DFT results

- ZnLa2O4 (#139), sheared by +1.12% between the [110] and [001] axes: GGA-PBEsol (remark: doubtful) directionally averaged hole effective mass (harmonic mean) 0.673 m_e
- MgSnO3 (#155): GGA-PBE directionally averaged hole effective mass (harmonic mean) 2.149 m_e
- Sr2ZrSnO6 (#127): GGA-PBE (remark: doubtful) directionally averaged hole effective mass (harmonic mean) 2.316 m_e
- sinoite (Si2N2O), -0.8% (001) biaxial strain: r²SCAN directionally averaged hole effective mass (harmonic mean) 2.846 m_e, strain-induced change in total energy 1.633 meV per atom, mean biaxial stress (tension positive) -2.734 GPa
- HfSnS4 (#14): GGA-PBE (remark: doubtful: the gap is so narrow that the bands may be inverted) directionally averaged hole effective mass (harmonic mean) 0.409 m_e
- GeSi2N4 (#6), -3% (100) biaxial strain, out-of-plane dimension fixed: RPBE directionally averaged hole effective mass (harmonic mean) 1.363 m_e
- SiO2 (#180), [0001] axis strained uniaxially by +2%: r²SCAN (remark: doubtful) directionally averaged hole effective mass (harmonic mean) 2.555 m_e
- Rb2CsScF6 (I4/m): r²SCAN (remark: doubtful) directionally averaged hole effective mass (harmonic mean) 3.573 m_e
- Mg2CdCaSe4 (#8), +3% (001) biaxial strain: GLLB-SC directionally averaged hole effective mass (harmonic mean) 0.882 m_e
- Mg2CdZn3O6 (Cm), -2.25% uniaxial strain along [001], other dimensions held: vdW-DF-cx directionally averaged hole effective mass (harmonic mean) 0.757 m_e, strain-induced change in total energy 3.490 meV per atom, longitudinal stress in uniaxial tension (+) or compression (−) -3.880 GPa
- Ga6AlN7 (C2/m), -0.5% biaxial strain in the (100) plane: r²SCAN (remark: doubtful) directionally averaged hole effective mass (harmonic mean) 0.713 m_e
- rutile TiO2 (#136), sheared by +3.6% between the [110] and [001] axes: AM05 directionally averaged hole effective mass (harmonic mean) 3.944 m_e, strain-induced change in total energy 4.979 meV per atom, τ 4.253 GPa [experiment: unstrained TiO2 (anatase, I41/amd): hole mass 0.8 m_e (298 K)]